First-principles data

Crystal & Symmetry & Method & Remark & Computed lowest direct bandgap [eV] \\
\hline
Ta₃ErO₉ & #11 & hybrid DFT (HSE06) & 4f levels left out & 5.11 \\